| Compound | Case | Functional | Remark | Result |
|---|---|---|---|---|
| AlN(0001) with NH$_3$ adsorbed on a quarter of the first-layer Al atoms and NH$_2$ on all the others | Al atom (bonded to 3 C, and to N of the surface) of intact adsorbed AlMe3, coverage 1.00 per nm² | r2SCAN+rVV10 | the slab has an unscreened polarization field | distance from Al to its nearest bonded C neighbour 1.98 Å; length of the longest aluminum–carbon bond 1.99 Å; adsorbate–substrate bond distance d(Al–N) 2.09 Å; vertical distance above the highest heavy atom of the adsorbate-free surface 2.2 Å |
| the gas-phase dissociative ionization e⁻ + HfCl2(NMe2) → HfCl(NMe2) + Cl⁺ + 2 e⁻ | - | CCSD(T)//ωB97X-D3(BJ) | not checked against measurements; the spin-orbit correction may lower a closed shell slightly too much | thermochemical reaction threshold ΔE(0 K) 17.98 eV |
| an isolated pair of neutral Kr and Zr atoms | lowest electronic state found, relative to the separate atoms | scalar-relativistic r2SCAN | not checked against measurements; r2SCAN's free Zr atom has a configuration that isn't the lowest in CCSD(T) | interaction energy at a separation of 1 Å 196.1 eV; interaction energy at a separation of 1.1 Å 133.1 eV; interaction energy at a separation of 1.2 Å 91.40 eV; interaction energy at a separation of 1.3 Å 62.35 eV; interaction energy at a separation of 1.4 Å 42.92 eV; interaction energy at a separation of 1.5 Å 29.77 eV |
| reaction Cu(hfac)(vtms)* → Cu(vtms)* + hfac* on Al-terminated θ-CuAl2(001) precovered with 15.9 Al per nm² | 1.83 nm² cell, hfac: hexafluoroacetylacetonate, vtms: vinyltrimethylsilane, SiC5H12 | harmonic transition-state theory on rev-vdW-DF2 | this method missed its lab check on clean surfaces' barriers; the surface itself rearranges; a bond is so stretched that an adsorbate may be little more than its pieces; an adsorbed state may be short-lived; it may split as it lands; the saddle has no imaginary mode on a rigid slab; may be too fast, as any rise to the separated fragments isn't counted | log10(k$_f$/s⁻¹) at 200 °C 12.1; log10(k$_f$/s⁻¹) at 300 °C 12.2; log10(k$_f$/s⁻¹) at 400 °C 12.3 |